Computed values

r²SCAN run on orthorhombic AgCNS (Pnnm), -2% [001] uniaxial strain finished: mean electron mass = 0.86 electron masses
GGA-PBEsol run on YPt2Sn (P63/mmc), -1.5% [1-100] uniaxial strain finished: volume = 20 Å³ per atom
GGA-PBEsol run on Cd2Be2SeTe3 (P3m1) finished: lowest optical phonon at the zone centre (negative if imaginary) = 30.24 cm⁻¹
GGA-PBEsol run on Al5Ga3N8 (C222), -1.5% uniaxial strain along [100] finished: energy relative to the unstrained cell = 3.116 meV/atom, uniaxial stress, positive in tension = -7.609 GPa
rev-vdW-DF2 run on W4Se5O3 (Cm) finished: volume = 18 Å³ per atom
DFT-LDA run on Hf2TiSnTe6S2 (P2/m) finished: density of states within about 0.4 eV of the Fermi level = 0.390 states/eV per atom
WC run on In3S4 (Fd-3m) finished: calculated band gap = 0.0 eV
r²SCAN run on Hf2Al (I4/mmm) finished: density = 10.58 g/cm³, mean distance to the nearest neighbour = 2.931 Å, lattice constant a = 3.353 Å, lattice constant c = 10.72 Å, mean distance from the Hf site to its 10 nearest neighbours = 3.062 Å [expt.: Hf2Al (I4/mcm): density 10.283 g/cm³ (X-ray)]
HSE run on Zr6RuGa2 (P-62m) (remark: without LO-TO splitting) finished: top optical phonon = 215 cm⁻¹
DFT-LDA run on YCu2Sn2 (P4/nmm) finished: density of states within about 0.2 eV of the Fermi level = 0.333 states/eV per atom
HSE run on Ca2NiN2 (I4/mmm), applied [001]–[110] shear of +2.4% finished: mean distance to the nearest neighbour = 2.032 Å, shortest distance from Ca to its first shell of neighbours = 2.460 Å, longest distance from Ca to its first shell of neighbours = 2.528 Å
DD-PBE0 run on SrSnO3 (Imma) finished: calculated band gap = 4.0 eV [expt.: SrSnO3 (Pnma): band gap 4.16 eV]
DFT-LDA run on K4CuBr5 (R3m) (remark: doubtful: it relaxed to a cell whose proportions differ from the given one's by over 8%) finished: hole mass (harmonic mean over directions) = 1.343 m_e
PET-OMat-S (machine-learned potential) run on RuPt2Ni2Co5 (P4mm) (remark: without LO-TO splitting) finished: top optical phonon = 241 cm⁻¹
DFT-LDA run on Bi2RuFeO6 (P4/mmm) (remark: doubtful: it includes the strain energy of another functional's geometry) finished: energy of formation = -1.3 eV per atom
SOGGA11 run on Sr2ZrPbO6 (C2/m) finished: volume = 15 Å³ per atom